According to LAK with a full core hole on r²SCAN geometries, an O atom (neighbours Ga at 1.86 Å (which has 4 O), In at 2.06 Å (5 O), In at 2.21 Å (6 O)) in amorphous InGaZnO4 (defect-free, quenched sample 8, rearranged to a lower form, 1 eV broadening, energy scale calibrated to ZnO's measured peak) (remark: not checked against measurements; a learned potential made the glass) has a peak cross-section of the O K-edge absorption (1st of 3 peaks) of 0.83 Mb, a peak cross-section of the O K-edge absorption (2nd of 3 peaks) of 1.10 Mb and a peak cross-section of the O K-edge absorption (3rd of 3 peaks) of 0.47 Mb. At the rev-vdW-DF2//r²SCAN+rVV10 level, the reaction SiHCl3(g) → SiHCl2* + Cl* (dissociative adsorption; SiHCl2 goes to the Ge atom and Cl to the Ga atom) at the two atoms of one dimer (bare Ge and bare Ga) on otherwise H-covered Ge(001)-2×1 (2.56 nm² cell) (remark: not checked against measurements) shows an adsorption energy before reaction (negative if bound) of -0.42 eV and a reaction energy (from the separated reactants to the product) of -1.27 eV. According to r²SCAN on r²SCAN+rVV10 geometries, a C atom (bonded to H and 2 C; one of 4 alike) of intact adsorbed benzotriazole on TiO2(101) (anatase, clean surface) (coverage 0.86 × 10¹⁴ cm⁻²) has a Bader charge of C (ground state) of 0.04 e, a Bader charge of C (with the core hole, counting its charge) of -1.20 e, an adsorbate's gain of Bader electrons with the core hole (which overstates the charge transfer) of 0.09 and a range of the initial-state C 1s shifts over the like atoms (highest less lowest) of 0.21 eV. At the r²SCAN+rVV10 level, C2H5SH* on an otherwise adsorbate-free Ni(100) facet (undissociated, 1.04 molecules/nm²) (remark: at best metastable, as a reacted form is lower in r2SCAN+rVV10) shows a deformation energy of the surface of 0.15 eV, a deformation energy of the adsorbate of 0.02 eV, an interaction energy of the deformed adsorbate and surface of -2.04 eV and a nonlocal dispersion term of the adsorption energy of -0.37 eV. At the HSE level, an O vacancy holding one H in amorphous In-Hf-Zn oxide (In:Hf:Zn = 3:1:2) (remark: a learned potential made the glass; not checked against measurements; leaves out levels buried in the valence band; some of its traps are shallow in r2SCAN, and may ionise in a larger cell) shows a standard deviation over sites of the filled Kohn-Sham defect level (charge -1) of 0.42 eV. According to rev-vdW-DF2, the elementary step Si2H6* → SiH3SiH2* + H* on the Cl-precovered (8.9 per nm²) Si-terminated IrSi(011) surface, axes b < a < c (1.57 nm² surface supercell) (remark: not checked against measurements) has a reaction energy (each species adsorbed separately) of -1.59 eV. According to LAK on r²SCAN geometries, an H atom (neighbours Ga at 1.53 Å (which has 3 O), Ga at 1.89 Å (4 O); nearest O at 2.31 and 2.39 Å) at interstitial H (charge -1; as H on metal; nearest metals Ga at 1.5 Å, Ga at 1.9 Å, Ga at 2.8 Å, In at 3.0 Å and Ga at 3.1 Å) in amorphous ternary oxide containing indium and gallium in a mole ratio of 1 to 2 (remark: such values missed their lab check, which had only other elements; a learned potential made the glass; usually not the lowest form at this charge) has a quadrupole coupling C_Q of ²H of 0.099 MHz and a field-gradient asymmetry η of 0.22. At the PBEsol ΔSCF on r²SCAN+rVV10 geometries level, a Cl atom (bonded to Si, and to Zn of the surface) of intact adsorbed SiH2Cl2 on hydroxylated wurtzite ZnO(0001), with 5.6 bridging OH per nm² (coverage 0.92 per nm²) (remark: not checked against measurements; the slab has an unscreened polarization field; at best metastable, as a reacted form is lower; a bond of the surface opens) shows a core-level Cl 2p3/2 binding-energy shift (relative to Cl bonded to Si in gaseous SiH2Cl2) of -3.41 eV.